Simulation summary

OH-covered a-SiO$_2$ with 4.1 OH sites per nm², reaction (O)2SiHCl* + H2O → (O)2SiH(OH)* + HCl (co-reactant's ligand exchange; following O-H* + SiHCl3 → O-SiHCl2* + HCl and then O-H* + O-SiHCl2* → (O)2SiHCl* + HCl; the grafted Si is bonded to two O of the surface), simulation cell of area 1.45 nm²; HSE06-D3(BJ)//r2SCAN+rVV10 (remark: not checked against measurements; one patch of a glass that a learned potential made); adsorption energy E$_{ads}$ of the reactant (negative = exothermic) -0.55 eV; ΔE$_{rxn}$ (separated reactants → separated products) -0.10 eV; overall reaction energy at the most favourable site found (isolated reactants → isolated products) -0.16 eV; ΔE (separated reactants → adsorbed products, before desorption) -0.44 eV; desorption energy of the gaseous byproduct 0.34 eV